Simulation summary

We ran DFT-r2SCAN on hexagonal Rb2GeF6 (P63mc) and found that its highest piezoelectric coupling k² for thickness-longitudinal vibration is 0.0 %, its maximum longitudinal piezoelectric coefficient d33 is 1.1 pC/N, its maximum longitudinal piezoelectric constant e33 is 0.03 C/m2, its maximum e31,f is 0.06 C/m2, its maximum piezoelectric voltage constant g33 is 21.6 mV m/N and its highest thin-film figure of merit for energy harvesting (e31,f²/ε) is 0.1 GPa.

When monoclinic MgAlSiN3 (Cc) is calculated with DFT-r2SCAN, the highest piezoelectric coupling k² for thickness-longitudinal vibration is 9.9 %, the maximum longitudinal piezoelectric coefficient d33 is 7.4 pC/N, the maximum longitudinal piezoelectric constant e33 is 1.80 C/m2, the maximum e31,f is 1.35 C/m2, the maximum piezoelectric voltage constant g33 is 69.4 mV m/N and the highest thin-film figure of merit for energy harvesting (e31,f²/ε) is 18.4 GPa.

When orthorhombic NaDyTi2O6 (Pmc21) is calculated with DFT-r2SCAN, the highest piezoelectric coupling k² for thickness-longitudinal vibration is 21.4 %, the maximum longitudinal piezoelectric coefficient d33 is 27.8 pC/N, the maximum longitudinal piezoelectric constant e33 is 4.98 C/m2, the maximum e31,f is 3.02 C/m2, the maximum piezoelectric voltage constant g33 is 52.7 mV m/N and the highest thin-film figure of merit for energy harvesting (e31,f²/ε) is 17.2 GPa.

We ran DFT-r2SCAN on orthorhombic KIO3 (Pna21) and found that its highest piezoelectric coupling k² for thickness-longitudinal vibration is 18.3 %, its maximum longitudinal piezoelectric coefficient d33 is 21.4 pC/N, its maximum longitudinal piezoelectric constant e33 is 0.91 C/m2, its maximum e31,f is 0.35 C/m2, its maximum piezoelectric voltage constant g33 is 206.1 mV m/N and its highest thin-film figure of merit for energy harvesting (e31,f²/ε) is 1.5 GPa.

We ran DFT-r2SCAN on rhombohedral BiScO3 (R3m) and found that its highest piezoelectric coupling k² for thickness-longitudinal vibration is 23.5 %, its maximum longitudinal piezoelectric coefficient d33 is 31.3 pC/N, its maximum longitudinal piezoelectric constant e33 is 2.23 C/m2, its maximum piezoelectric voltage constant g33 is 151.1 mV m/N, its hydrostatic piezoelectric coefficient dh is 13.3 pC/N and its maximum shear piezoelectric coefficient is 64.4 pC/N.

When triclinic SnSiF6 (P1) is calculated with DFT-r2SCAN, the highest piezoelectric coupling k² for thickness-longitudinal vibration is 40.3 %, the maximum longitudinal piezoelectric constant e33 is 2.00 C/m2 and the k²_max (thickness-shear mode) is 47.0 %.

We ran DFT-r2SCAN on ferroelectric perovskite CdTiO3 (Pna21) and found that its highest piezoelectric coupling k² for thickness-longitudinal vibration is 32.9 %, its maximum longitudinal piezoelectric coefficient d33 is 49.6 pC/N, its maximum longitudinal piezoelectric constant e33 is 8.15 C/m2, its maximum e31,f is 3.67 C/m2, its maximum piezoelectric voltage constant g33 is 48.9 mV m/N and its highest thin-film figure of merit for energy harvesting (e31,f²/ε) is 14.3 GPa.

We ran DFT-r2SCAN on NaOH·H2O (Pna21) and found that its highest piezoelectric coupling k² for thickness-longitudinal vibration is 2.3 %, its maximum longitudinal piezoelectric coefficient d33 is 12.4 pC/N, its maximum longitudinal piezoelectric constant e33 is 0.27 C/m2, its maximum e31,f is 0.59 C/m2, its maximum piezoelectric voltage constant g33 is 95.9 mV m/N and its highest thin-film figure of merit for energy harvesting (e31,f²/ε) is 2.3 GPa.

We ran r2SCAN+rVV10 on ZnICl (P31) and found that its highest piezoelectric coupling k² for thickness-longitudinal vibration is 0.6 % and its maximum longitudinal piezoelectric constant e33 is 0.09 C/m2.

We ran DFT-r2SCAN on rhombohedral KNO3 (R3m) and found that its highest piezoelectric coupling k² for thickness-longitudinal vibration is 14.1 %, its maximum longitudinal piezoelectric coefficient d33 is 25.9 pC/N, its maximum longitudinal piezoelectric constant e33 is 0.29 C/m2, its maximum e31,f is 0.23 C/m2, its maximum piezoelectric voltage constant g33 is 635.7 mV m/N and its highest thin-film figure of merit for energy harvesting (e31,f²/ε) is 1.4 GPa.

When rhombohedral CsIO3 (R3m) is calculated with DFT-r2SCAN, the highest piezoelectric coupling k² for thickness-longitudinal vibration is 20.6 %, the maximum longitudinal piezoelectric coefficient d33 is 24.3 pC/N, the maximum longitudinal piezoelectric constant e33 is 0.73 C/m2, the maximum piezoelectric voltage constant g33 is 331.4 mV m/N, the hydrostatic piezoelectric coefficient dh is 19.7 pC/N and the maximum shear piezoelectric coefficient is 44.0 pC/N.

When orthorhombic InO(OH) (Pmn21) is calculated with DFT-r2SCAN, the highest piezoelectric coupling k² for thickness-longitudinal vibration is 5.5 %, the maximum longitudinal piezoelectric coefficient d33 is 4.9 pC/N, the maximum longitudinal piezoelectric constant e33 is 1.09 C/m2, the maximum e31,f is 0.55 C/m2, the maximum piezoelectric voltage constant g33 is 50.9 mV m/N and the highest thin-film figure of merit for energy harvesting (e31,f²/ε) is 3.8 GPa.

When monoclinic Pb2(BO3)F (Cm) is calculated with DFT-r2SCAN, the highest piezoelectric coupling k² for thickness-longitudinal vibration is 48.1 %, the maximum longitudinal piezoelectric constant e33 is 4.75 C/m2 and the k²_max (thickness-shear mode) is 56.8 %.

We ran DFT-r2SCAN on orthorhombic TiPN3 (Amm2) and found that its highest piezoelectric coupling k² for thickness-longitudinal vibration is 3.5 %, its maximum longitudinal piezoelectric coefficient d33 is 13.1 pC/N, its maximum longitudinal piezoelectric constant e33 is 1.92 C/m2, its maximum e31,f is 2.48 C/m2, its maximum piezoelectric voltage constant g33 is 54.6 mV m/N and its highest thin-film figure of merit for energy harvesting (e31,f²/ε) is 19.9 GPa.

We ran r2SCAN+rVV10 on tetragonal Ba2H2ICl (P4mm) and found that its highest piezoelectric coupling k² for thickness-longitudinal vibration is 7.5 %, its maximum longitudinal piezoelectric coefficient d33 is 20.0 pC/N, its maximum longitudinal piezoelectric constant e33 is 0.43 C/m2, its maximum e31,f is 0.23 C/m2, its maximum piezoelectric voltage constant g33 is 222.2 mV m/N and its highest thin-film figure of merit for energy harvesting (e31,f²/ε) is 0.7 GPa.

When rhombohedral PbZrO3 (R3c) is calculated with DFT-r2SCAN, the highest piezoelectric coupling k² for thickness-longitudinal vibration is 38.4 %, the maximum longitudinal piezoelectric coefficient d33 is 56.5 pC/N, the maximum longitudinal piezoelectric constant e33 is 6.10 C/m2, the maximum e31,f is 3.06 C/m2, the maximum piezoelectric voltage constant g33 is 69.3 mV m/N and the highest thin-film figure of merit for energy harvesting (e31,f²/ε) is 19.9 GPa.

We ran r2SCAN+rVV10 on monoclinic BaCuBr3 (Cc) and found that its highest piezoelectric coupling k² for thickness-longitudinal vibration is 1.2 %, its maximum longitudinal piezoelectric coefficient d33 is 5.6 pC/N, its maximum longitudinal piezoelectric constant e33 is 0.18 C/m2, its maximum piezoelectric voltage constant g33 is 82.4 mV m/N, its hydrostatic piezoelectric coefficient dh is 4.1 pC/N and its maximum shear piezoelectric coefficient is 13.9 pC/N.

We ran r2SCAN+rVV10 on Ba2CaBr6 (P-62m) and found that its highest piezoelectric coupling k² for thickness-longitudinal vibration is 4.8 %, its maximum longitudinal piezoelectric coefficient d33 is 18.9 pC/N, its maximum longitudinal piezoelectric constant e33 is 0.53 C/m2, its maximum piezoelectric voltage constant g33 is 161.9 mV m/N, its hydrostatic piezoelectric coefficient dh is 0.0 pC/N and its maximum shear piezoelectric coefficient is 37.9 pC/N.

We ran DFT-r2SCAN on AgPbF3 (R3c) and found that its highest piezoelectric coupling k² for thickness-longitudinal vibration is 7.9 %, its maximum longitudinal piezoelectric coefficient d33 is 26.8 pC/N, its maximum longitudinal piezoelectric constant e33 is 0.88 C/m2, its maximum e31,f is 0.79 C/m2, its maximum piezoelectric voltage constant g33 is 159.3 mV m/N and its highest thin-film figure of merit for energy harvesting (e31,f²/ε) is 4.2 GPa.

We ran r2SCAN+rVV10 on monoclinic CsI2O5F (Cm) and found that its highest piezoelectric coupling k² for thickness-longitudinal vibration is 45.2 %, its maximum longitudinal piezoelectric coefficient d33 is 52.7 pC/N, its maximum longitudinal piezoelectric constant e33 is 2.07 C/m2, its maximum e31,f is 0.86 C/m2, its maximum piezoelectric voltage constant g33 is 516.8 mV m/N and its highest thin-film figure of merit for energy harvesting (e31,f²/ε) is 6.3 GPa.

When SrZn2O3 (Cmc21) is calculated with DFT-r2SCAN, the highest piezoelectric coupling k² for thickness-longitudinal vibration is 7.9 %, the maximum longitudinal piezoelectric coefficient d33 is 16.4 pC/N, the maximum longitudinal piezoelectric constant e33 is 1.20 C/m2, the maximum e31,f is 1.42 C/m2, the maximum piezoelectric voltage constant g33 is 123.4 mV m/N and the highest thin-film figure of merit for energy harvesting (e31,f²/ε) is 18.5 GPa.

We ran DFT-r2SCAN on matteuccite (NaHSO4·H2O) and found that its highest piezoelectric coupling k² for thickness-longitudinal vibration is 5.2 %, its maximum longitudinal piezoelectric coefficient d33 is 9.7 pC/N, its maximum longitudinal piezoelectric constant e33 is 0.37 C/m2, its maximum e31,f is 0.18 C/m2, its maximum piezoelectric voltage constant g33 is 173.4 mV m/N and its highest thin-film figure of merit for energy harvesting (e31,f²/ε) is 0.9 GPa.

When Na2Al2Si3O10·2H2O (Fdd2) is calculated with DFT-r2SCAN, the highest piezoelectric coupling k² for thickness-longitudinal vibration is 2.0 %, the maximum longitudinal piezoelectric coefficient d33 is 4.9 pC/N, the maximum longitudinal piezoelectric constant e33 is 0.27 C/m2, the maximum e31,f is 0.34 C/m2, the maximum piezoelectric voltage constant g33 is 115.0 mV m/N and the highest thin-film figure of merit for energy harvesting (e31,f²/ε) is 2.8 GPa.

We ran DFT-r2SCAN on ABW-type RbAlSiO4 and found that its highest piezoelectric coupling k² for thickness-longitudinal vibration is 1.6 %, its maximum longitudinal piezoelectric coefficient d33 is 4.6 pC/N, its maximum longitudinal piezoelectric constant e33 is 0.35 C/m2, its maximum e31,f is 0.39 C/m2, its maximum piezoelectric voltage constant g33 is 74.9 mV m/N and its highest thin-film figure of merit for energy harvesting (e31,f²/ε) is 2.6 GPa.

We ran DFT-r2SCAN on orthorhombic Li2SiO3 (Cmc21) and found that its highest piezoelectric coupling k² for thickness-longitudinal vibration is 13.0 %, its maximum longitudinal piezoelectric coefficient d33 is 10.1 pC/N, its maximum longitudinal piezoelectric constant e33 is 1.23 C/m2, its maximum e31,f is 0.66 C/m2, its maximum piezoelectric voltage constant g33 is 128.0 mV m/N and its highest thin-film figure of merit for energy harvesting (e31,f²/ε) is 6.8 GPa.

We ran DFT-r2SCAN on LaGeTaO6 (P312) and found that its highest piezoelectric coupling k² for thickness-longitudinal vibration is 0.1 %, its maximum longitudinal piezoelectric coefficient d33 is 3.8 pC/N, its maximum longitudinal piezoelectric constant e33 is 0.21 C/m2, its maximum e31,f is 0.71 C/m2, its maximum piezoelectric voltage constant g33 is 18.1 mV m/N and its highest thin-film figure of merit for energy harvesting (e31,f²/ε) is 2.5 GPa.

We ran r2SCAN+rVV10 on Sr2I3Br (P21) and found that its highest piezoelectric coupling k² for thickness-longitudinal vibration is 14.2 %, its maximum longitudinal piezoelectric coefficient d33 is 27.4 pC/N, its maximum longitudinal piezoelectric constant e33 is 0.67 C/m2, its maximum e31,f is 0.37 C/m2, its maximum piezoelectric voltage constant g33 is 240.1 mV m/N and its highest thin-film figure of merit for energy harvesting (e31,f²/ε) is 1.5 GPa.

We ran DFT-r2SCAN on trigonal Na3Sb(AsF6)2F6 (P312) and found that its highest piezoelectric coupling k² for thickness-longitudinal vibration is 0.3 %, its maximum longitudinal piezoelectric coefficient d33 is 9.4 pC/N, its maximum longitudinal piezoelectric constant e33 is 0.06 C/m2, its maximum e31,f is 0.22 C/m2, its maximum piezoelectric voltage constant g33 is 260.0 mV m/N and its highest thin-film figure of merit for energy harvesting (e31,f²/ε) is 1.4 GPa.

When trigonal Ba3Ga3NbSi2O14 (P321) is calculated with DFT-r2SCAN, the highest piezoelectric coupling k² for thickness-longitudinal vibration is 1.5 %, the maximum longitudinal piezoelectric coefficient d33 is 5.8 pC/N, the maximum longitudinal piezoelectric constant e33 is 0.49 C/m2, the maximum e31,f is 0.71 C/m2, the maximum piezoelectric voltage constant g33 is 51.6 mV m/N and the highest thin-film figure of merit for energy harvesting (e31,f²/ε) is 4.6 GPa.

We ran DFT-r2SCAN on hexagonal BaNdO(BO3) (P-62m) and found that its highest piezoelectric coupling k² for thickness-longitudinal vibration is 2.4 %, its maximum longitudinal piezoelectric coefficient d33 is 7.9 pC/N, its maximum longitudinal piezoelectric constant e33 is 0.84 C/m2, its maximum e31,f is 1.13 C/m2, its maximum piezoelectric voltage constant g33 is 41.7 mV m/N and its highest thin-film figure of merit for energy harvesting (e31,f²/ε) is 7.1 GPa.

When Na3(SeO3)F (R3m) is calculated with DFT-r2SCAN, the highest piezoelectric coupling k² for thickness-longitudinal vibration is 1.8 %, the maximum longitudinal piezoelectric coefficient d33 is 6.0 pC/N, the maximum longitudinal piezoelectric constant e33 is 0.29 C/m2, the maximum piezoelectric voltage constant g33 is 115.4 mV m/N, the hydrostatic piezoelectric coefficient dh is 0.8 pC/N and the maximum shear piezoelectric coefficient is 9.4 pC/N.

When orthorhombic CsLi4Cl5 (Amm2) is calculated with DFT-r2SCAN, the highest piezoelectric coupling k² for thickness-longitudinal vibration is 14.4 %, the maximum longitudinal piezoelectric coefficient d33 is 33.2 pC/N, the maximum longitudinal piezoelectric constant e33 is 0.53 C/m2, the maximum e31,f is 0.53 C/m2, the maximum piezoelectric voltage constant g33 is 433.7 mV m/N and the highest thin-film figure of merit for energy harvesting (e31,f²/ε) is 4.4 GPa.